Simulation summary

crystal, symmetry, functional, largest atomic magnetic moment [μB], saturation magnetisation μ_0M_s [T], FM stabilisation energy against the most favourable competing order [meV per magnetic atom], lab value
YFeO₃, R3̄c, r²SCAN, 3.80, 0.00, -307, "YFeO3 (orthoferrite (perovskite), Pnma): saturation magnetisation 0.0106 T (298 K, weak net moment of canted antiferromagnet)"
NiFeO(PO4), Pnma, r²SCAN, 3.76, 0.00, -104, -